First-principles data

Within r2SCAN+D3(BJ), a sheet of In4Se3S in Cm (2 layers) (remark: doubtful) is found to have an ionization energy of 5.94 eV.
Within r2SCAN meta-GGA, wurtzite zinc monoselenide(11-20) surface (4.0 Å thick film) is found to have a surface formation energy of 0.32 J m-2. As measured, ZnSe (F-43m) has a surface energy of 0.6 J/m² ((110) face, fracture energy, fracture experiments).
Within r2SCAN meta-GGA, a neutral Sb vacancy in InGa2N2Sb in Cm, No. 8 (relative to the pure elements, supercell of 30 atoms) (remark: doubtful: it includes the strain energy of another functional's geometry) is found to have a formation energy of -0.25 eV.
Within DFT (PBEsol), Mn4Pt5Ni7 in Cmm2, No. 35 is found to have a formation enthalpy of -0.20 eV per atom.